Computed values

* pristine Ru(0001), MoOF4 adsorbed, 1.01 nm² cell, gas at 10 Pa: transition-state theory on rev-vdW-DF2//r²SCAN+rVV10 (remark: this method missed its lab check on desorption; the adsorbed molecule has a nearly broken bond) log10 of the equilibrium fractional coverage by the intact molecule, ignoring reactions (250 °C) 0.0
* amorphous SiO<sub>2</sub> with 4.1×10¹⁴ OH/cm², (cyclopentadienyl)tris(dimethylamido)hafnium adsorbed on a full inhibitor layer of methanesulfonic acid (bound by MeSO3H + OH* → CH3SO3* + H2O; 3.4 per nm²), less one molecule per cell,, 1.45 nm² cell, gas at 10 Pa: transition-state theory on r²SCAN+rVV10 (remark: not checked against measurements; one patch of a glass that a learned potential made; the slab has a lower form; with estimated vibrations) log10 of the equilibrium fractional coverage by the intact molecule, ignoring reactions (250 °C) -8.8
* pristine W(110), Mo(CO)6 adsorbed on a full inhibitor layer of bis(dimethylamino)dimethylsilane (bound by SiMe2(NMe2)2 → SiC4H12N* + C2H6N*; 1.3 per nm²), 1.48 nm² cell, gas at 10 Pa: transition-state theory on r²SCAN+rVV10 (remark: not checked against measurements; it binds more strongly between the inhibitors; with estimated vibrations) log10 of the equilibrium fractional coverage by the intact molecule, ignoring reactions (250 °C) -9.0